HSE06@PBE predicts that BaSrZrSnO6 in F-43m (+2.4% biaxial strain in the (001) plane) has a computed bandgap energy of 5.71 eV.
revPBE gives MgGePBi in R3m a computed bandgap energy of 0.00 eV.
LDA predicts that ordered In₀.₅Ga₀.₅P₀.₅As₀.₅ in Pmm2 (biaxially strained by +1.5% in the (001) plane, cell otherwise fixed) has a computed bandgap energy of 0.15 eV.
LDA predicts that GaBC in P6̄m2 (same cell size and shape as AlBC) has a computed bandgap energy of 0.00 eV.